| crystal | system | functional | remark | result |
|---|---|---|---|---|
| Si(100)-(2×1), with one H on each dimer atom | band of the rock of CH3 bonded to C (mixed with the N-C stretch of CH3 bonded to N; the higher in wavenumber of 2 such; one mode per cell) at the reacting site after the step Si-H* + Hf(NEtMe)4 → Si-Hf(NEtMe)3* + HNEtMe, 1.2 nm² cell | r²SCAN+rVV10 | the product may have lower forms | harmonic wavenumber 1227 cm-1 |
| the reaction Hf(CH3O)(MeCp)2(CH3)(NH2)* → Hf(CH3O)(MeCp)2(CH3)(NH)* + H* on Hf/N-terminated HfN(100) | - | r²SCAN+rVV10//rev-vdW-DF2 | this method puts whole depositions too far uphill | reaction energy (each species adsorbed separately) -0.34 eV |
| reaction SiH3CH3* → CH3* + SiH3* on Si-terminated CoSi2(111) precovered with 2.7 Me-amd per nm² | 1.49 nm² cell, Me-amd: N,N'-dimethylacetamidinate | harmonic transition-state theory on RPBE//rev-vdW-DF2 | the layer has a lower arrangement that the search missed; counts from the reactant's rearranged layer; the top may be too high, as its layer is in a higher form than the reactant's; the barrier may be too low, as DFT didn't follow the whole path | log10 of the reaction probability per collision from the gas (300 °C, if the layer doesn't block it) -24.1 |
| gaseous RuI(CO)2 | name: dicarbonyliodoruthenium | binary-encounter-Bethe (BEB) theory on G0W0 levels//ωB97X-D3(BJ) | not checked against measurements | electron-impact ionization rate coefficient (Maxwellian electrons, kT = 2 eV) 8.4e-16 m³/s; electron-impact ionization rate coefficient (Maxwellian electrons, kT = 3 eV) 5.6e-15 m³/s; electron-impact ionization rate coefficient (Maxwellian electrons, kT = 5 eV) 3e-14 m³/s; electron-impact ionization rate coefficient (Maxwellian electrons, kT = 10 eV) 1.3e-13 m³/s |